Simulation summary

At the r2SCAN level, a Zn atom (bonded to 4 O; 3.91 Å from the defect) at an O vacancy holding one H (charge +1; as H on metal; the missing O was bonded to 1 Ga and 2 Zn; nearest metals Ga at 1.7 Å, Zn at 2.2 Å, Zn at 2.3 Å, Ga at 3.2 Å and Ga at 3.4 Å) in amorphous InGaZnO4 (remark: such values missed their lab check; a learned potential made the glass) shows a ⁶⁷Zn NQCC (C_Q) of 16.2 MHz and a quadrupole asymmetry parameter η of 0.88.